Computed values

[PBE0-D3(BJ)//ωB97X-D3(BJ)] TaCl5(C2H4) → TaCl5 + C2H4 (gas phase) (remark: not checked against measurements): bond dissociation energy (BDE) at 0 K = 0.31 eV
[B3LYP-D4/C-PCM with no outer waters] aqueous-phase [Bi(C2H5O7P2)(OH)(H2O)4]−, distorted pentagonal bipyramidal, singlet, ligand bound by 2 phosphoryl O, protonated at alcohol O and phosphoryl O; ligand, in any protonation state: 1-hydroxyethane-1,1-diphosphonate: shortest bond length from Bi to the ligand's phosphoryl O = 2.259 Å, longest bond length from Bi to the ligand's phosphoryl O = 2.310 Å, Bi–OH bond length = 2.147 Å, shortest bismuth–water bond length = 2.634 Å, d_max(Bi–OH2) = 2.888 Å
[DFT (LDA)] tetragonal P42/nmc ZrO2 with Ge substituting 6.25% of the cations, clamped to the polar phase's (001) plane at +2% biaxial strain, in its own lowest orientation, one quasi-random Zr30Ge2O64 cell (remark: the same calculation in r2SCAN+rVV10 missed its lab check; the tetragonal cell is distorted, and is tetragonal only on average): energy difference from the polar Pca2_1 film, E − E_film(Pca2_1) = -15.0 meV per formula unit
[ωB97M-V/SMD//B3LYP-D4] aqueous Ge(GeH3)F2–H + F⁻ reaction (Ge–H scission, cluster model of germanium), 3 further explicit waters, etchant at 1 mol/L, associative path (remark: this method missed its lab check; the change with temperature is unreliable; ωB97M-V's barriers for Ge and SiGe are far above those from measured etch rates): Gibbs free energy barrier at 80 °C (largest rise from the reactants or any preceding minimum) = 154.9 kJ mol⁻¹, log10 of the per-bond transition state theory rate in s⁻¹ at 80 °C in 1 M etchant = -10.0